Calculated properties

Within r²SCAN+rVV10, a Zr atom (bonded to 4 Cl, and to 2 N of the surface) of intact adsorbed ZrCl4 on Si(100)-(2×1), with one NH2 and one H on each dimer, and every NH2 on the same side of the row (coverage 0.85 per nm²) is found to have a smallest bonded Zr–Cl distance of 2.38 Å, a max. Zr-Cl bond distance of 2.44 Å, a zirconium–nitrogen bond distance to the surface of 2.44 Å and a Δz above the uppermost heavy atom of the adsorbate-free surface of 1.5 Å.
A Co atom (in C6H5CoO; bonded to 6 C, and to 2 Ir of the surface) of reacted CoCp(CO)2 (split into C6H5CoO (on Ir) and CO (on Ir)) on Ir(111)-(2×2)-O (θ = 1/4, fcc sites) (coverage 0.98 per nm²) was studied in r²SCAN ΔSCF on r²SCAN+rVV10 geometries (remark: its lab check passed, but had no case like this; its calibration, in a metal, may not carry over; other products may be lower; less sure for a transition metal in a compound), where its Co 2p3/2 core-electron binding energy (CEBE) from E_F on a scale anchored to one measured line equals 778.89 eV.
The Br_O defect in cubic indium oxide (in its lowest form at each charge) was studied in hybrid DFT (HSE06) (remark: not checked against measurements), where its lowest principal value of the elastic dipole tensor for q = +1, E_F = E_VBM (positive = expansive) equals 12.2 eV, its P_2 (principal elastic dipole components ordered P_1 ≤ P_2 ≤ P_3, positive = expansive), q = +1, E_F = E_VBM equals 15.4 eV and its P_1 in the +1 charge state for E_F = E_v (elastic dipole principal values ordered P_1 ≥ P_2 ≥ P_3, positive for dilatation of the crystal) equals 24.6 eV.
the reaction Ru(tmm)(CO)3* → Ru(CH2C(CH)CH2)(CO)3* + H* on Al-terminated RuAl(100) precovered with 1.9 tmm per nm² (1.61 nm² cell, tmm: trimethylenemethane) was studied in RPBE//rev-vdW-DF2, where its transition-state energy relative to that on the clean surface, both referenced to the gas phase equals 0.26 eV.
Within optB88-vdW//rev-vdW-DF2, Zn adatom layer on the (111) face of rhodium (1.01 nm² cell) (remark: not checked against measurements; at best metastable in rev-vdW-DF2; lies above a mixture of thinner and denser layers in rev-vdW-DF2) is found to have an average E_ads at 17.9 adsorbates/nm², negative for exothermic adsorption of -1.58 eV.
Within LAK on r²SCAN geometries, rhombohedral InGaZnO4 (R3m) with Nb substituting for 11.1% of the Ga (1.4×10²¹ dopants per cm³) (crystal with Ga and Zn in separate layers, periodic array of neutral dopants, at the undoped r2SCAN lattice, site symmetry m, no spin-orbit coupling) (remark: not checked against measurements; another form is close in energy, and other methods may prefer it) is found to have a Fermi velocity relative to that of the undoped band, corrected for supercell zone folding of 0.94, a Bloch spectral weight of the unfolded band at the Fermi level E_F of 92 %, a relative Nb weight in the band's Fermi-surface states of 4.1 % and a projected weight of the undoped band on the atom to be replaced, at the Fermi surface of 1.9 %.
Within r²SCAN+rVV10, zincblende GaN with 8.33% of the cations replaced by Be and 8.33% of the anions by O (stress-free, one quasi-random Ga44Be4N44O4 cell) is found to have a Ga effective coordination number of 4.0, a mean interatomic distance from Ga to its bonded neighbors of 1.937 Å, a Be effective coordination number of 3.5, a mean interatomic distance from Be to its bonded neighbors of 1.758 Å, a N effective coordination number of 3.9 and a mean interatomic distance from N to its bonded neighbors of 1.918 Å.
a 3-atom Ru cluster on monolayer MoSe2 (unreacted with the surface) was studied in rev-vdW-DF2 (remark: the same calculation in r2SCAN+rVV10 missed its lab check), where its energy of the heaped or upright form less the flat-lying form equals 0.06 eV.
Within LAK on r²SCAN geometries, a Zn atom (bonded to 5 O; 2.86 Å from the defect) at interstitial H (charge -1; as a hydroxyl; nearest metals Ga at 2.4 Å, Ga at 2.6 Å, Zn at 2.9 Å, In at 2.9 Å and Zn at 3.0 Å) in InGaZnO4 with an amorphous structure (remark: such values missed their lab check; a learned potential made the glass; it may ionize in a larger cell; metals trap two of the electrons, and in HSE06 such forms are almost never as stable as charge +1; includes a lasting rearrangement of the glass) is found to have a ⁶⁷Zn NMR quadrupolar coupling parameter C_Q of -17.7 MHz.
The reaction Si-Si + NH3 → Si-NH2 + H-Si of one molecule with one Si-Si bond in a-Si:H with C_H = 10 at.% (simulation cell: H12Si108) (at one 2.37 Å bond picked as typical, with the attacked Si bonded to 4 Si, and the leaving Si to 4 Si at angles of 90°, 96° and 116° to the bond, with the molecule beside it, before it reacts) was studied in r²SCAN+rVV10 (remark: a learned potential made the glass; other bonds change too), where its atoms-in-molecules (AIM) charge on the Si undergoing attack equals -0.02 e, its Bader charge on the leaving Si atom equals -0.02 e, its q_Bader(N of the molecule) equals -1.42 e and its Bader charge of the transferred hydrogen equals 0.40 e.
A surface Ta atom (bonded to 5 N, and to In of the adsorbate; 0.6 Å below the adsorbate-free surface's top heavy atom) beside reacted InMe3 (split into CH3In (on Ta) and 2 × CH3 (on Ta)) on clean cubic TaN(100) in a distorted geometry (coverage 0.65 per nm²) was studied in RPBE ΔSCF on r²SCAN+rVV10 geometries (remark: its lab check passed, but had no case like this; the thin slab distorts; the surface is metastable, as it has a lower form; the slab is probably too thin, so it may be 0.4 eV off; other products may be lower), where its Ta 4f7/2 CLS relative to the substrate component equals -0.28 eV.
gaseous ReOF5 (name: pentafluorooxorhenium) was studied in ωB97M-V//ωB97X-D3(BJ), where its ΔE_relax (cation, neutral geometry → cation geometry) equals -1.61 eV and its anion relaxation energy (E_relaxed − E_neutral geometry) equals -0.38 eV.
the gas-phase reaction B(NMe2)2(OiPr) → B(NMe2)(OiPr) + NMe2 was studied in a collision-limit estimate on ωB97M-V//PBE0-D3(BJ) (remark: not checked against measurements), where its upper bound on log10(k∞/s⁻¹) at 200 °C equals -29.8, its upper bound on log10(k∞/s⁻¹) at 300 °C equals -20.9 and its upper bound on log10(k∞/s⁻¹) at 400 °C equals -14.8.
Within PBE0-D3(BJ)//ωB97X-D3(BJ), the gas-phase dissociative electron attachment e⁻ + MoCp2Cl → MoCpCl + Cp⁻ (remark: not checked against measurements) is found to have a thermodynamic threshold energy at 0 K of 1.76 eV.
The reaction HfCp2Cl2 → Hf(C5H5)2Cl* + Cl* (HfCp2Cl2 = dichlorobis(cyclopentadienyl)hafnium) at a full inhibitor layer of acetic acid (bound by AcOH → C2H3O2* + ½ H2; 6.7 per nm²), less one molecule per cell, on clean Cu(111) (1.48 nm² cell, gas at 10 Pa) was studied in transition-state theory on rev-vdW-DF2//r²SCAN+rVV10 (remark: not checked against measurements; the inhibitors move aside, over an unknown barrier; with estimated vibrations), where its log10 of the rate constant from the adsorbed state in s⁻¹ at 250 °C equals -3.6.
Within binary-encounter-Bethe (BEB) theory on Hartree-Fock orbitals with an ωB97M-V threshold, gaseous Zr(NMe2)3 (name: tris(dimethylamido)zirconium) (remark: not checked against measurements; Hartree-Fock's electronic state may differ from DFT's) is found to have a total cross section for ionization by electron impact at 50 eV of 26.9 Å², a total cross section for ionization by electron impact at 70 eV of 28.4 Å², a total cross section for ionization by electron impact at 100 eV of 27.6 Å², a total cross section for ionization by electron impact at 200 eV of 21.9 Å², a total cross section for ionization by electron impact at 500 eV of 12.8 Å² and a total cross section for ionization by electron impact at 1000 eV of 7.78 Å².
the gas-phase ion-pair formation e⁻ + TeMe(SH) → Te(SH)⁻ + CH3⁺ + e⁻ was studied in r²SCAN-D4//ωB97X-D3(BJ) (remark: not checked against measurements), where its thermodynamic threshold energy at 0 K equals 10.19 eV.
the reaction CH3CC* → CH2CC* + H* on Co(0001) was studied in r²SCAN+rVV10//rev-vdW-DF2 (remark: not checked against measurements), where its energy of reaction with all species adsorbed separately equals 0.26 eV.
HCHO adsorbed on TiN(100) exposing both N and Ti atoms was studied in rev-vdW-DF2 (remark: this method missed its lab check), where its E_ads (negative if bound) equals -1.28 eV and its formation energy referenced to gas-phase CH4, H2O and H2 equals 1.06 eV.
Within DFT (PBEsol), rutile TiO2 with 4 interstitial H and 1 Ti vacancy in 8 formula units (lowest arrangement found, stress-free, space group P1, the ideal rutile cell's axes a ≤ b) (remark: the same calculation in r2SCAN+rVV10 missed its lab check; the cell is polar, so this may be a frozen ferroelectric's response; undoped rutile TiO2 comes out much too soft) is found to have a soft-mode frequency along the a axis of 99 cm⁻¹, a soft-mode frequency (E ∥ b) of 88 cm⁻¹, a soft TO mode frequency for E ∥ c of 158 cm⁻¹, a relative weight of the soft mode in the phonon part of the permittivity (E ∥ a) of 0.20, a soft-mode share of the b-axis lattice permittivity of 0.37 and a soft-mode fraction of the ionic dielectric tensor component ε_ion,cc of 0.17.
Within r²SCAN+rVV10, SiMe3(NMe2) adsorbed on diamond(100)-(2×1), with one H on each dimer atom (coverage 0.99 per nm², intact) (remark: not checked against measurements) is found to have an adsorption energy E_ads (negative = exothermic) of -0.53 eV.
The initial uptake of MoO2Cl2 with no inhibitor on clean Pt(111) vs. amorphous HfO2 with 6.7 OH/nm² (precursor at 10 Pa) was studied in transition-state theory on r²SCAN+rVV10 (no better than guessing on published processes) (remark: this method missed its lab check on sticking probabilities; first steps on ideal surfaces, not a film's selectivity; one patch of a glass that a learned potential made; this approach missed its lab check on selectivity; uptake on Pt(111) is rough), where its log10 of the Pt(111)/HfO2 uptake rate ratio at 250 °C equals -0.2.
An O atom (bonded to 2 In and 1 Zn; 2.57 Å from the defect) at interstitial H (charge -1; as H on metal; nearest metals Ga at 1.6 Å, In at 2.5 Å, Zn at 3.3 Å, Zn at 3.3 Å and In at 3.3 Å) in amorphous In-Ga-Zn oxide (In:Ga:Zn = 2:2:1) was studied in DFT (r2SCAN) (remark: not checked against measurements; a learned potential made the glass; usually not the lowest form at this charge; without the cell's charged background, about 0.2 eV higher per unit of positive charge; with the core hole its sign may differ), where its ΔE_B(O 1s, initial state) with respect to the pristine-film O average equals -0.41 eV and its initial-state chemical shift of the O 1s XPS binding energy from the same atom's defect-free value equals -0.30 eV.
The reaction O-H* + HfCp2Me2 → O-Hf(C5H5)Me2* + CpH (HfCp2Me2 = bis(cyclopentadienyl)dimethylhafnium) on amorphous HfO2 with 6.7 OH/nm² (1.19 nm² cell, gas at 10 Pa) was studied in transition-state theory on optB88-vdW//r²SCAN+rVV10 (remark: r2SCAN+rVV10 missed its lab check on sticking probabilities; one patch of a glass that a learned potential made; with estimated vibrations), where its log10 of the rate constant from the adsorbed state in s⁻¹ at 250 °C equals -0.6.
Within DFT (PBEsol), the step running along the [001] direction on the (110) facet of nickel monoaluminide (Pm-3m) (unreconstructed, one layer high) (remark: not checked against measurements; fitted to a few narrow terraces) is found to have a step interaction parameter A (E_int/L = A/w² for step length L and terrace width w) of 631 meV Å.
the gas-phase reaction MoO2Br2 + SiH3NHSiH3 → MoO(N(SiH3)2)(OH)Br2 (second reactant: a molecular model of an imide bridge; surface modeled: silicon nitride) was studied in ωB97M-V//ωB97X-D3(BJ), where its Eckart transmission coefficient for the highest-energy transition state at 100 °C equals 3.4, its Eckart transmission coefficient for the highest-energy transition state at 200 °C equals 2, its Eckart transmission coefficient for the highest-energy transition state at 300 °C equals 1.6 and its Eckart transmission coefficient for the highest-energy transition state at 400 °C equals 1.4.
the reaction of adsorbed BF with adsorbed H to form adsorbed HF and adsorbed B on molybdenum (321) was studied in harmonic transition-state theory on RPBE//rev-vdW-DF2 (remark: only an estimate, as no saddle converged), where its log10 of the forward rate constant in s⁻¹ at 200 °C, per site at unit coverages equals -4.9, its log10 of the forward rate constant in s⁻¹ at 300 °C, per site at unit coverages equals -1.8, its log10 of the forward rate constant in s⁻¹ at 400 °C, per site at unit coverages equals 0.4 and its lg(k_rev/s⁻¹) at 300 °C, site-normalised, unit coverages equals 12.6.
Interstitial Pt in 4H-SiC (P63mc) was studied in r²SCAN with HSE06 band edges (remark: a lower state may be missing; spin-orbit coupling matters here, and is left out; less sure for a partly filled d or f shell; the host's gap may be too narrow), where its E(+1/+2) - E_VBM equals 0.82 eV, its E_CBM - E(+1/+2) equals 2.32 eV, its E(0/+1) - E_VBM equals 1.16 eV and its E_CBM - E(0/+1) equals 1.98 eV.
Within HSE06 on r²SCAN geometries, a Ga atom (bonded to 5 O at 1.86 to 2.09 Å) in a-InGaO (In:Ga = 1:5) (defect-free, quenched sample 1) (remark: such values missed their lab check; a learned potential made the glass) is found to have a ⁷¹Ga quadrupole coupling C_Q (eQV_zz/h) of 20.1 MHz.
Within PBEsol + Landauer transport, an asymmetric 60° GB with boundary planes (-9 3 4) and (-5 -1 20) in WSi2 with the C11b structure (remark: the same calculation in r2SCAN missed its lab check on pure metals' clean boundaries; a form of nearly equal energy has another resistance; sensitive to the cell, as the crystal has few channels) is found to have a resistance-area product of 14.2 fΩ m², a mean electron reflection probability for incidence from the (-9 3 4) grain of 66.0 %, a mean electron reflection probability for incidence from the (-5 -1 20) grain of 71.6 % and an area-normalized Landauer conductance of 0.04858 ×10¹⁵ S/m².
gaseous Hf(SiH3)Cl3 (name: trichloro(silyl)hafnium) was studied in ωB97M-V//ωB97X-D3(BJ) (remark: not checked against measurements), where its first vertical ionization energy equals 9.81 eV, its adiabatic ionization potential equals 9.06 eV, its electron affinity at the fixed neutral geometry equals 1.04 eV, its EA (adiabatic) equals 1.38 eV and its anion VDE equals 2.04 eV.
Within B3LYP-D4/C-PCM, the SiON wet-etch step in which HF2⁻ cleaves the Si-N bond of the model cluster Si(OSiH3)2(NH2)-NHSiH3 in water (3 further explicit waters, etchant at 1 mol/L, associative path) (remark: this method missed its lab check; probably overstates the barrier, as another protonated group would leave first; ωB97M-V's Si-N barriers are far below those from measured etch rates) is found to have a free energy rise between the two structures that determine the ωB97M-V barrier (25 °C) of 40.5 kJ mol⁻¹.